First-principles data

| Compound | Space group | Case | Functional | Remark | Result |
|---|---|---|---|---|---|
| AlAs | - | (110)-cut slab, approximately 10 Å thick | DFT (PBE) | - | EA 4.5 eV |
| FeS4Ti2 | C2/m | (001) surface plane, 10.1 Å slab | DFT (PBEsol) | - | mean nearest-neighbour distance 2.269 angstrom; film thickness t from the outermost nuclear positions 9.554 angstrom; shortest interatomic distance d_min 2.214 angstrom |
| VAlBi | P3112 | (0001) surface, 12.1 Å film | vdW-DF-cx | doubtful | calculated E_gap 0.0 eV |
| molybdenite (MoS2) | P6_3/mmc | indium-on-molybdenum substitution, 1 in every 8 substituted | DFT (PBEsol) | doubtful | net spin magnetisation per cell 0.000 Bohr magnetons; maximum site-projected spin moment 0.000 Bohr magnetons |